Computed values

[harmonic transition-state theory on rev-vdW-DF2] Al(CH3)2Cl2* + TiCl3* -> Ti(CH3)Cl3* + Al(CH3)Cl2* on γ-TiAl(110) with Al termination (remark: this method missed its lab check on barriers; the saddle is only one stage's, and another may be higher; DFT didn't follow the whole path; the saddle is mainly another motion than the bond's breaking): log10 of the forward rate constant in s⁻¹ (200 °C, per site at unit coverages) = 3.8, log10 of the forward rate constant in s⁻¹ (300 °C, per site at unit coverages) = 5.1, log10 of the forward rate constant in s⁻¹ (400 °C, per site at unit coverages) = 5.9, log10 of the backward rate constant in s⁻¹ (300 °C, per site at unit coverages) = 1.2
[harmonic transition-state theory on RPBE//rev-vdW-DF2] dissociation step *CCHCHC(C)C → *CCHCHCC + *C on the (10-15) facet of Ru: log10 of the forward rate constant in s⁻¹ (200 °C) = 2.4, log10 of the forward rate constant in s⁻¹ (300 °C) = 4.3, log10 of the forward rate constant in s⁻¹ (400 °C) = 5.7, log10 of the backward rate constant in s⁻¹ (300 °C, per site at unit coverages) = -4.6
[harmonic transition-state theory on optB88-vdW//rev-vdW-DF2] breakdown of CCHCHCCHCHCHCO already adsorbed on rhodium (211) into CHCHCHCCHCHC* and CO* (remark: the same calculation in rev-vdW-DF2 missed its lab check on barriers): log10 of the forward rate constant in s⁻¹ (200 °C) = 10.6, log10 of the forward rate constant in s⁻¹ (300 °C) = 11.2, log10 of the forward rate constant in s⁻¹ (400 °C) = 11.5, log10 of the backward rate constant in s⁻¹ (300 °C, per site at unit coverages) = -0.4
[harmonic transition-state theory on r2SCAN+rVV10//rev-vdW-DF2] the reaction Rh(CH2CHCH2)2* → Rh(CH2CHCH2)(CH2CHCH)* + H* on Si-terminated MnP-type RhSi(011) (axes b < a < c) (remark: the same calculation in rev-vdW-DF2 missed its lab check on barriers): log10 of the forward rate constant in s⁻¹ (200 °C) = 6.3, log10 of the forward rate constant in s⁻¹ (300 °C) = 7.4, log10 of the forward rate constant in s⁻¹ (400 °C) = 8.2, log10 of the backward rate constant in s⁻¹ (300 °C, per site at unit coverages) = 5.5
[harmonic transition-state theory on rev-vdW-DF2] breakdown of MoO2(CH3)Cl already adsorbed on molybdenum (110) into MoO2Cl* and CH3* (remark: this method missed its lab check on barriers; the barrier may be too low, as DFT didn't follow the whole path): log10 of the forward rate constant in s⁻¹ (200 °C) = 9.9, log10 of the forward rate constant in s⁻¹ (300 °C) = 10.4, log10 of the forward rate constant in s⁻¹ (400 °C) = 10.8, log10 of the backward rate constant in s⁻¹ (300 °C, per site at unit coverages) = 6.6
[harmonic transition-state theory on r2SCAN+rVV10//rev-vdW-DF2] breakdown of CHCCHCHC already adsorbed on cobalt (0001) into CCHCHC* and CH* (remark: the same calculation in rev-vdW-DF2 missed its lab check on barriers; its magnetic state may differ from rev-vdW-DF2's): log10 of the forward rate constant in s⁻¹ (200 °C) = -1.3, log10 of the forward rate constant in s⁻¹ (300 °C) = 1.2, log10 of the forward rate constant in s⁻¹ (400 °C) = 3.0, log10 of the backward rate constant in s⁻¹ (300 °C, per site at unit coverages) = 8.9
[harmonic transition-state theory on r2SCAN+rVV10//rev-vdW-DF2] reaction Mo((CH3)3CNH)((CH3)3CN)(NH3)* → Mo((CH3)3CNH2)((CH3)3CN)(NH2)* on Mo/N-terminated β-Mo2N(001) (remark: the same calculation in rev-vdW-DF2 missed its lab check on barriers; the program warned about an electronic state; further bonds break past the saddle): log10 of the forward rate constant in s⁻¹ (200 °C) = 1.3, log10 of the forward rate constant in s⁻¹ (300 °C) = 3.3, log10 of the forward rate constant in s⁻¹ (400 °C) = 4.7, log10 of the backward rate constant in s⁻¹ (300 °C) = 4.0
[harmonic transition-state theory on optB88-vdW//rev-vdW-DF2] reaction NH* + O* → OH* + N* on Si-terminated CoSi2(111) precovered with 16.1 Si per nm², 1.12 nm² cell (remark: the same calculation in rev-vdW-DF2 missed its lab check on clean surfaces' barriers): log10 of the forward rate constant in s⁻¹ (200 °C, per site at unit coverages) = 8.4, log10 of the forward rate constant in s⁻¹ (300 °C, per site at unit coverages) = 9.2, log10 of the forward rate constant in s⁻¹ (400 °C, per site at unit coverages) = 9.7
[harmonic transition-state theory on optB88-vdW//rev-vdW-DF2] the reaction Al(CH3)3F* → Al(CH3)3* + F* on Al-terminated RuAl(100) precovered with 16.7 F per nm², 1.07 nm² cell (remark: the same calculation in rev-vdW-DF2 missed its lab check on clean surfaces' barriers; the surface itself rearranges; an adsorbed state may be short-lived; the barrier may be far too high, as the path may not begin at the reactant's lowest pose; the saddle has no imaginary mode on a rigid slab; the layer rearranges into a higher form than its reference, and a lower one may exist; the search may have missed a lower arrangement of the layer): log10 of the forward rate constant in s⁻¹ (200 °C) = 5.2, log10 of the forward rate constant in s⁻¹ (300 °C) = 6.4, log10 of the forward rate constant in s⁻¹ (400 °C) = 7.2, log10 of the backward rate constant in s⁻¹ (300 °C, per site at unit coverages) = 7.1
[harmonic transition-state theory on r2SCAN+rVV10//rev-vdW-DF2] surface reaction TiBr4(ads) + H(ads) → TiBr3(ads) + HBr(ads) on Si-terminated C49 TiSi2(021) (a < c < b setting) (remark: the same calculation in rev-vdW-DF2 missed its lab check on barriers; probably too high; only an estimate, as no saddle converged): log10 of the forward rate constant in s⁻¹ (200 °C, per site at unit coverages) = 6.6, log10 of the forward rate constant in s⁻¹ (300 °C, per site at unit coverages) = 8.0, log10 of the forward rate constant in s⁻¹ (400 °C, per site at unit coverages) = 9.0
[harmonic transition-state theory on optB88-vdW//rev-vdW-DF2] dissociation of adsorbed AlH2(N(CH3)3) into adsorbed AlH(N(CH3)3) and an adsorbed H atom on the (111) surface of Cu (remark: the same calculation in rev-vdW-DF2 missed its lab check on barriers): log10 of the forward rate constant in s⁻¹ (200 °C) = 12.0, log10 of the forward rate constant in s⁻¹ (300 °C) = 12.3, log10 of the forward rate constant in s⁻¹ (400 °C) = 12.4, log10 of the backward rate constant in s⁻¹ (300 °C, per site at unit coverages) = 12.2
[harmonic transition-state theory on RPBE//rev-vdW-DF2] reaction C2H4* → 2 CH2* on Mo/Si-terminated tetragonal MoSi2(110): log10 of the forward rate constant in s⁻¹ (200 °C) = -0.9, log10 of the forward rate constant in s⁻¹ (300 °C) = 1.7, log10 of the forward rate constant in s⁻¹ (400 °C) = 3.6, log10 of the backward rate constant in s⁻¹ (300 °C, per site at unit coverages) = 0.8, log10 of the reaction probability per collision from the gas (300 °C) = -12.7
[harmonic transition-state theory on optB88-vdW//rev-vdW-DF2] *Al(C2H5)Br2 → *Al(C2H5)Br + *Br on the Al/Sc-terminated Al3Sc(111) facet (remark: the same calculation in rev-vdW-DF2 missed its lab check on barriers): log10 of the forward rate constant in s⁻¹ (200 °C) = 11.4, log10 of the forward rate constant in s⁻¹ (300 °C) = 11.6, log10 of the forward rate constant in s⁻¹ (400 °C) = 11.8, log10 of the backward rate constant in s⁻¹ (300 °C, per site at unit coverages) = 10.7, log10 of the reaction probability per collision from the gas (300 °C) = 0.0
[harmonic transition-state theory on r2SCAN+rVV10//rev-vdW-DF2] CHNH2(a) → NH2(a) + CH(a), CoSi(100), Co/Si termination (remark: the same calculation in rev-vdW-DF2 missed its lab check on barriers; the slab's lower magnetic state isn't used): log10 of the forward rate constant in s⁻¹ (200 °C) = -0.3, log10 of the forward rate constant in s⁻¹ (300 °C) = 2.2, log10 of the forward rate constant in s⁻¹ (400 °C) = 3.9
[harmonic transition-state theory on optB88-vdW//rev-vdW-DF2] the reaction SiHOH* → SiOH* + H* on Si-terminated Mo5Si3(110) (remark: the same calculation in rev-vdW-DF2 missed its lab check on barriers; the barrier may be too low, as DFT didn't follow the whole path): log10 of the forward rate constant in s⁻¹ (200 °C) = 7.0, log10 of the forward rate constant in s⁻¹ (300 °C) = 8.0, log10 of the forward rate constant in s⁻¹ (400 °C) = 8.7, log10 of the backward rate constant in s⁻¹ (300 °C, per site at unit coverages) = 5.8
[harmonic transition-state theory on optB88-vdW//rev-vdW-DF2] reaction Ta(HN(CH3)2)(N(CH3)2)2(NH2)* → Ta(N(CH3)2)2(NH2)* + HN(CH3)2* on N-terminated ε-TaN(10-11) (remark: the same calculation in rev-vdW-DF2 missed its lab check on barriers): log10 of the forward rate constant in s⁻¹ (200 °C) = 9.1, log10 of the forward rate constant in s⁻¹ (300 °C) = 9.8, log10 of the forward rate constant in s⁻¹ (400 °C) = 10.4, log10 of the backward rate constant in s⁻¹ (300 °C, per site at unit coverages) = -2.6
[harmonic transition-state theory on r2SCAN+rVV10//rev-vdW-DF2] reaction AlH(hfac)* → Al(hfac)* + H* on Ir(111), hfac: hexafluoroacetylacetonate (remark: the same calculation in rev-vdW-DF2 missed its lab check on barriers; a bond is so stretched that an adsorbate may be little more than its pieces; the barrier may be far too high, as the path may not begin at the reactant's lowest pose): log10 of the forward rate constant in s⁻¹ (200 °C) = 8.7, log10 of the forward rate constant in s⁻¹ (300 °C) = 9.3, log10 of the forward rate constant in s⁻¹ (400 °C) = 9.8
[harmonic transition-state theory on RPBE//rev-vdW-DF2] decomposition of surface-bound CH3CH to surface-bound CH3C and hydrogen adatom on Ni(111): log10 of the forward rate constant in s⁻¹ (200 °C) = 11.9, log10 of the forward rate constant in s⁻¹ (300 °C) = 12.2, log10 of the forward rate constant in s⁻¹ (400 °C) = 12.3, log10 of the backward rate constant in s⁻¹ (300 °C, per site at unit coverages) = 6.3
[harmonic transition-state theory on RPBE//rev-vdW-DF2] reaction BC* → B* + C* on Al-terminated θ-CuAl2(001) (remark: the saddle has no imaginary mode on a rigid slab; the barrier may be too low, as DFT didn't follow the whole path): log10 of the forward rate constant in s⁻¹ (200 °C) = -6.3, log10 of the forward rate constant in s⁻¹ (300 °C) = -2.9, log10 of the forward rate constant in s⁻¹ (400 °C) = -0.5, log10 of the backward rate constant in s⁻¹ (300 °C, per site at unit coverages) = 0.9
[harmonic transition-state theory on r2SCAN+rVV10//rev-vdW-DF2] splitting of chemisorbed Al(C2H5) into a aluminum adatom and adsorbed C2H5 on RhAl(110) with a mixed aluminum/rhodium termination (remark: the same calculation in rev-vdW-DF2 missed its lab check on barriers): log10 of the forward rate constant in s⁻¹ (200 °C) = -2.7, log10 of the forward rate constant in s⁻¹ (300 °C) = -0.2, log10 of the forward rate constant in s⁻¹ (400 °C) = 1.6, log10 of the backward rate constant in s⁻¹ (300 °C, per site at unit coverages) = 8.8
[harmonic transition-state theory on rev-vdW-DF2] *CH3CO → *CH3C + *O on the Al/Co-terminated CoAl(110) facet (remark: this method missed its lab check on barriers): log10 of the forward rate constant in s⁻¹ (200 °C) = 8.3, log10 of the forward rate constant in s⁻¹ (300 °C) = 9.1, log10 of the forward rate constant in s⁻¹ (400 °C) = 9.7, log10 of the backward rate constant in s⁻¹ (300 °C, per site at unit coverages) = 1.5
[harmonic transition-state theory on optB88-vdW//rev-vdW-DF2] Langmuir–Hinshelwood step TaF* + H* → Ta* + HF* on Al-terminated Al3Ta(110) (remark: the same calculation in rev-vdW-DF2 missed its lab check on barriers; the saddle is only one stage's, and another may be higher; DFT didn't follow the whole path): log10 of the forward rate constant in s⁻¹ (200 °C, per site at unit coverages) = -9.5, log10 of the forward rate constant in s⁻¹ (300 °C, per site at unit coverages) = -5.4, log10 of the forward rate constant in s⁻¹ (400 °C, per site at unit coverages) = -2.5, log10 of the backward rate constant in s⁻¹ (300 °C, per site at unit coverages) = 11.9
[harmonic transition-state theory on r2SCAN+rVV10//rev-vdW-DF2] Ti(HBr)(NH)(a) → Ti(NH)(a) + HBr(a), TiN(100), N/Ti termination (remark: the same calculation in rev-vdW-DF2 missed its lab check on barriers; freeing the products takes more than this barrier; a reactant or product has no intact minimum): log10 of the forward rate constant in s⁻¹ (200 °C) = 8.4, log10 of the forward rate constant in s⁻¹ (300 °C) = 9.3, log10 of the forward rate constant in s⁻¹ (400 °C) = 9.9
[harmonic transition-state theory on optB88-vdW//rev-vdW-DF2] the reaction Ti(Cp)* → Ti* + (Cp)* on Al-terminated Al3Ti(110) (remark: the same calculation in rev-vdW-DF2 missed its lab check on barriers): log10 of the forward rate constant in s⁻¹ (200 °C) = -12.1, log10 of the forward rate constant in s⁻¹ (300 °C) = -7.7, log10 of the forward rate constant in s⁻¹ (400 °C) = -4.7, log10 of the backward rate constant in s⁻¹ (300 °C, per site at unit coverages) = 8.8
[harmonic transition-state theory on r2SCAN+rVV10//rev-vdW-DF2] the reaction TiCl4* + SiI3* → TiCl3* + SiClI3* on Si-terminated TiSi(210) (axes b < c < a) (remark: the same calculation in rev-vdW-DF2 missed its lab check on barriers; an adsorbate has partly split; close to its periodic image, so may depend on the cell's size; only an estimate, as no saddle converged): log10 of the forward rate constant in s⁻¹ (200 °C, per site at unit coverages) = -4.2, log10 of the forward rate constant in s⁻¹ (300 °C, per site at unit coverages) = -1.2, log10 of the forward rate constant in s⁻¹ (400 °C, per site at unit coverages) = 0.9, log10 of the backward rate constant in s⁻¹ (300 °C, per site at unit coverages) = 2.1
[harmonic transition-state theory on r2SCAN+rVV10//rev-vdW-DF2] reaction Hf(MeCp)(NH2)* → Hf(MeCp)(NH)* + H* on Hf/N-terminated HfN(100) (remark: the same calculation in rev-vdW-DF2 missed its lab check on barriers; the program warned about an electronic state; the barrier may be too low, as DFT didn't follow the whole path): log10 of the forward rate constant in s⁻¹ (200 °C) = 6.2, log10 of the forward rate constant in s⁻¹ (300 °C) = 7.3, log10 of the forward rate constant in s⁻¹ (400 °C) = 8.1, log10 of the backward rate constant in s⁻¹ (300 °C, per site at unit coverages) = 2.2
[harmonic transition-state theory on r2SCAN+rVV10//rev-vdW-DF2] decomposition SiClF3* → SiF3* + Cl* over Si-terminated PtSi(011), indexed with b < a < c (remark: the same calculation in rev-vdW-DF2 missed its lab check on barriers): log10 of the forward rate constant in s⁻¹ (200 °C) = 6.4, log10 of the forward rate constant in s⁻¹ (300 °C) = 7.4, log10 of the forward rate constant in s⁻¹ (400 °C) = 8.1, log10 of the backward rate constant in s⁻¹ (300 °C, per site at unit coverages) = -5.6, log10 of the reaction probability per collision from the gas (300 °C) = -5.8
[harmonic transition-state theory on r2SCAN+rVV10//rev-vdW-DF2] reaction Pt(MeCp)* + H* → Pt* + MeCpH* on Pt(111), MeCpH: 1-methylcyclopentadiene (remark: the same calculation in rev-vdW-DF2 missed its lab check on barriers): log10 of the forward rate constant in s⁻¹ (200 °C, per site at unit coverages) = -0.8, log10 of the forward rate constant in s⁻¹ (300 °C, per site at unit coverages) = 1.2, log10 of the forward rate constant in s⁻¹ (400 °C, per site at unit coverages) = 2.7, log10 of the backward rate constant in s⁻¹ (300 °C, per site at unit coverages) = 5.9
[harmonic transition-state theory on optB88-vdW//rev-vdW-DF2] dissociation of Cl from adsorbed SiCl3OC(CH3)(CHC(CH3)(O)), leaving SiCl2OC(CH3)(CHC(CH3)(O))* with Cl* also adsorbed, on the Si-terminated (111) facet of NiSi2 (remark: the same calculation in rev-vdW-DF2 missed its lab check on barriers; a lower, chelated state may have been missed): log10 of the forward rate constant in s⁻¹ (200 °C) = 2.8, log10 of the forward rate constant in s⁻¹ (300 °C) = 4.5, log10 of the forward rate constant in s⁻¹ (400 °C) = 5.7